Computed values

Cu3SbS4 (P-43m), -2.4% uniaxial strain along [111] by v2-sregTM → calculated bandgap 0.00 eV; vs observed: unstrained Cu3SbS4 (famatinite, I-42m): band gap = 0.74 eV (298 K)
SnI2 (P3m1), +2.25% shear strain between [0001] and [1-100] by DFT-HSE06 → calculated bandgap 2.33 eV; vs observed: unstrained SnI2 (C2/m): band gap = 2.4 eV